DFT results

antifluorite sodium selenide (external pressure of 1 GPa) was studied in PET-OMat-S (machine-learned potential), where its mean lattice thermal conductivity at 300 K equals 4.660 W/(m K) and its mean lattice thermal conductivity at 300 K with a single isotope of each element equals 4.715 W/(m K).

zinc blende aluminum phosphide (+2% uniaxial strain parallel to [001]) was studied in PET-OMAD-S (machine-learned potential), where its mean lattice thermal conductivity at 300 K equals 84.27 W/(m K), its lattice thermal conductivity across the c axis at 300 K equals 82.71 W/(m K), its lattice thermal conductivity along the c axis at 300 K equals 87.41 W/(m K) and its mean lattice thermal conductivity at 300 K with a single isotope of each element equals 84.27 W/(m K). Experiment gives unstrained AlP (cubic, F-43m) a thermal conductivity of 92 W/(m K). Experiment gives unstrained AlP (zincblende, F-43m) a thermal conductivity of 90 W/(m K) (298 K).

CaZn2As2 in P-3m1 (at 4 GPa) was studied in PET-OMAD-S+D3(BJ) (machine-learned potential), where its mean lattice thermal conductivity at 300 K equals 6.849 W/(m K), its lattice thermal conductivity across the c axis at 300 K equals 7.594 W/(m K), its lattice thermal conductivity along the c axis at 300 K equals 5.358 W/(m K) and its mean lattice thermal conductivity at 300 K with a single isotope of each element equals 6.940 W/(m K).

Within PET-MAD-S 1.6 (machine-learned potential), ordered Cd₀.₅Hg₀.₅S in P4̄m2 is found to have a mean lattice thermal conductivity at 300 K of 1.023 W/(m K), a lattice thermal conductivity across the c axis at 300 K of 1.179 W/(m K), a lattice thermal conductivity along the c axis at 300 K of 0.710 W/(m K) and a mean lattice thermal conductivity at 300 K with a single isotope of each element of 1.031 W/(m K).

rock salt strontium selenide in Fm3̄m was studied in PET-OMat-S (machine-learned potential), where its mean lattice thermal conductivity at 300 K equals 12.19 W/(m K) and its mean lattice thermal conductivity at 300 K with a single isotope of each element equals 12.90 W/(m K).

Within PET-MAD-S 1.6 (machine-learned potential), BN in F-43m (at 4 GPa) is found to have a mean lattice thermal conductivity at 300 K of 907.1 W/(m K) and a mean lattice thermal conductivity at 300 K with a single isotope of each element of 1765 W/(m K). In experiments on BN (cubic, F-43m) at ambient pressure, the thermal conductivity is 6 W/(cm K) (300 K).

Al₂As₃B in I4̄m2 was studied in PET-MAD-S 1.6 (machine-learned potential), where its mean lattice thermal conductivity at 300 K equals 59.56 W/(m K), its lattice thermal conductivity across the c axis at 300 K equals 66.90 W/(m K) and its mean lattice thermal conductivity at 300 K with a single isotope of each element equals 60.08 W/(m K).

chalcopyrite-type LiN₂P (external pressure of 10 GPa) was studied in PET-OMat-S (machine-learned potential), where its mean lattice thermal conductivity at 300 K equals 58.26 W/(m K), its lattice thermal conductivity across the c axis at 300 K equals 56.24 W/(m K), its lattice thermal conductivity along the c axis at 300 K equals 62.29 W/(m K) and its mean lattice thermal conductivity at 300 K with a single isotope of each element equals 61.38 W/(m K).